Calculated properties

Q: What does r²SCAN ΔSCF give for an O atom (neighbours Ga at 1.93 Å (which has 5 O), Ga at 2.04 Å (5 O), In at 2.28 Å (6 O), In at 2.32 Å (6 O)) in amorphous indium-gallium oxide (1:2 In:Ga) (defect-free, melt-quenched sample 4) (remark: not checked against measurements; a learned potential made the glass)?
A: The O 1s core-level binding energy shift relative to the O average in the defect-free film is 0.38 eV.

Task: estimate the rev-vdW-DF2//r²SCAN+rVV10 result for the etch step (*O)2SiF2 + HF(g) → (*O)SiF3 + *OH (HF breaking the Si-O back bond, with a neighbouring group of the surface as the proton's relay; once the site has reacted with 1 HF) on NH2-terminated α-cristobalite SiO2(101) at 4.9 NH2 nm⁻² (1.63 nm² surface cell) (remark: r2SCAN+rVV10 missed its lab check on barriers; the surface is metastable, as it has a lower form).
Answer: E_act (adsorbed reactants → TS) 0.68 eV, transition-state energy relative to the separated reactants 0.05 eV and reverse barrier 0.49 eV

Q: What does HSE06 give for Mg on Al's site next to a vacancy of Al in α-Al2O3 [R-3c] (in its lowest form at each charge) (remark: the pair may not be bound; not checked against measurements)?
A: The charge-state transition level (2-/3-) referenced to the VBM is 1.85 eV, the shift per unit pressure of the (-2/-3) defect level measured from the valence band edge, E_T − E_V is 8 meV/GPa and the pressure derivative of the (-2/-3) level depth below the conduction-band minimum is 43 meV/GPa.

Q: What does PBEsol give for randomly distributed substitutional Pt on Ru sites in elemental ruthenium (Ru) [P63/mmc] (defect-to-lattice-site ratio 3.1:100)?
A: The density of states at the Fermi level is 0.90 states/(eV atom).

Q: What does optB88-vdW on rev-vdW-DF2 geometries give for an ordered monolayer of the carboxylic acid C7HF5O2 (R-COOH → RCOO* + H*, R = pentafluorophenyl, H* on a surface anion) on clean GaN(10-10) surface (4.06 molecules/nm², 2 per cell) (remark: not checked against measurements)?
A: The energy of reaction per attached molecule starting from the unfunctionalised substrate and the gas (negative if downhill) is -3.90 eV.

Task: estimate the r2SCAN result for an In atom (neighbours O at 2.11, 2.12, 2.15, 2.16 and 2.21 Å; nearest metal Ga at 3.00 Å; 5.48 Å from the defect) at an O vacancy holding one H (charge 0; as H on metal; the missing O was bonded to 2 In and 1 Zn; nearest metals In at 1.6 Å, Zn at 2.4 Å, In at 2.4 Å, Ga at 3.0 Å and In at 3.7 Å) in a-InGaZnO4 at a low density of 4.75 g/cm³ (remark: not checked against measurements; a learned potential made the glass; it may ionize in a larger cell; this method's Ga and In couplings were 30 to 70% too small in two measured radicals; the isotropic part lacks core polarization; this form is never the stable one in HSE06).
Answer: isotropic part of the ¹¹⁵In hyperfine tensor 177 MHz, ¹¹⁵In A-tensor principal value (smallest by absolute value) 173 MHz, intermediate-magnitude principal value of the ¹¹⁵In hyperfine tensor 174 MHz and ¹¹⁵In hyperfine coupling tensor principal component (largest in magnitude) 184 MHz

Q: What does r²SCAN+rVV10 give for the etch step H2O2(g) → H2O (near the surface, with no covalent bond to it) + O (on a further Si), with the surface's Si-Si parted, and Si-H formed (the first reaction of H2O2 near the Si-Si back bond of (*Si)3Si(OH)) on Si(111) with a monolayer of H (one on each outermost Si atom) (1.15 nm² surface cell) (remark: not checked against measurements)?
A: The adsorption energy of the pre-reaction complex (negative if exothermic) is -0.46 eV and the reaction energy from separated reactants to product is -3.29 eV.

Task: estimate the r²SCAN+rVV10 result for the band of the Si-Cl stretch of Cl bonded to Si (mixed with the skeletal bend at Si bonded to three Cl and two O; one mode per cell) at the reacting site after the step O-H* + SiCl4 → O-SiCl3* + HCl on hydroxylated m-HfO2(-111) with 2.3 terminal and 2.3 bridging OH groups per nm² (cell area 1.3 nm²) (remark: such values missed their lab check in r2SCAN+rVV10; the product may have lower forms).
Answer: vibrational frequency in the harmonic approximation 503 cm⁻¹ and vibrational wavenumber in the harmonic approximation with hydrogen exchanged for deuterium 503 cm⁻¹

Q: What does PBE0-D3(BJ)/SMD//B3LYP-D4 give for the H2PO4⁻-assisted Si–O hydrolysis step in the aqueous etching of SiO2 (modeled by the Si(OSiH3)3-OH cluster) (extra explicit waters: 3, etchant: 1 M, mechanism: associative) (remark: this method missed its lab check; the change with temperature is unreliable)?
A: The log10 of the per-bond transition state theory rate in s⁻¹ at 80 °C in 1 M etchant is 2.5 and the log10 of the per-bond transition state theory rate in s⁻¹ at 160 °C in 1 M etchant is 2.4.

Task: estimate the TASK on r²SCAN geometries result for Sb-doped CdTe (F-43m, 4.5×10²⁰ cm⁻³, 3.12% of Te sites substituted) (periodic dopant array, charge state q = 0, cell fixed to the undoped r2SCAN+rVV10 lattice, no SOC) (remark: not checked against measurements).
Answer: E_VBM − E_F (pristine host, rigid bands, equal hole concentration) 0.127 eV and DOS(E_F) of the pristine host under equivalent rigid-band hole doping 5.4e+21 per eV per cm³

Task: estimate the HSE06 on r²SCAN geometries result for BAs (F-43m) with Se on 6.25% of the As sites (2.3×10²¹ cm⁻³) (periodic array of neutral dopants, at the undoped r2SCAN lattice, no spin-orbit coupling) (remark: this method missed its lab check).
Answer: height of the Fermi level above the valence band top 2.198 eV, m*_e,opt 0.396 mₑ and unscreened free-carrier plasma energy 2.82 eV

Task: estimate the r²SCAN-D4/SMD//B3LYP-D4 result for the aqueous cleavage of the Si-Ge bond of Si(GeH3)3-GeH3 (a cluster model of SiGe) by NH2O⁻ (3 further explicit waters, etchant at 1 mol/L, associative path) (remark: this method missed its lab check; ωB97M-V's barriers for Ge and SiGe are far above those from measured etch rates).
Answer: Gibbs free energy barrier at 25 °C (largest rise from the reactants or any preceding minimum) 70.4 kJ mol⁻¹ and log10 of the per-bond transition state theory rate in s⁻¹ at 25 °C in 1 M etchant 0.5

Q: What does r²SCAN+rVV10 give for the reaction Al* + 3 F* + 2 H2O(g) → Al vacancy + AlF(OH)2(g) + 2 HF(g) at a top Al atom (originally bonded to 5 F) on alpha-AlF3 (01-12), 5-fold coordinated site (1.92 nm² surface cell) (remark: this method missed its lab check on which materials etch)?
A: The overall reaction energy, normalised to the number of atoms removed is 6.63 eV.

Task: estimate the r²SCAN with semicore states result for a Zn atom (bonded to 4 O at 1.92 to 1.98 Å) in amorphous indium-zinc oxide (1:5 In:Zn) (defect-free, melt-quenched sample 6) (remark: such values missed their lab check; a learned potential made the glass).
Answer: ⁶⁷Zn quadrupole coupling constant (C_Q) -8.9 MHz

Q: What does r²SCAN+rVV10 give for one Ne atom in glassy Ta2O5 (lowest-energy interstitial site of one cell, centre 2.82 Å from the nearest pristine host atom, shortest contact with the host Ne···O 2.83 Å, static configuration) (remark: a learned potential made the glass)?
A: The atoms-in-molecules (AIM) charge on neon is -0.02 e, the max. glass-atom displacement is 0.05 Å and the glass deformation energy E_def is 0.00 eV.

Q: What does dielectric-dependent range-separated hybrid r²SCAN give for Mo-site La in free-standing 2H-MoTe2 single layer (remark: such values missed their lab check)?
A: The charge-state transition level (0/-) referenced to the VBM is 0.95 eV, the charge-state transition level (0/-) under the CBM is 0.95 eV, the vacuum-aligned ε(0/-1) is -4.45 eV, the charge-state transition level (-/2-) referenced to the VBM is 1.55 eV, the charge-state transition level (-/2-) under the CBM is 0.36 eV and the vacuum-aligned ε(-1/-2) is -3.85 eV.